Simulation summary

| crystal | space group | system | method | result |
|---|---|---|---|---|
| SnSi3C2Ge2 | No. 8 | - | LDA | N(E) within ~0.2 eV of E_F 0.087 states/eV per atom |
| YCu6Al6 | No. 71 | - | PBE | volumetric mass density 5.493 g/cc; mean distance to the closest neighbouring atom 2.603 angstrom; a 5.072 angstrom; lattice parameter b 8.613 angstrom; c-axis length 8.747 angstrom; average distance from the Y site to its 20 nearest neighbors 3.193 angstrom |
| Ba2SnTiO6 | P4mm | started as P4mm | SevenNet-0 (machine-learned potential) | V/N 14.1 Å³/atom |
| LaYSc2O6 | No. 121 | - | PBE | electron effective mass m* 1.02 m_0 |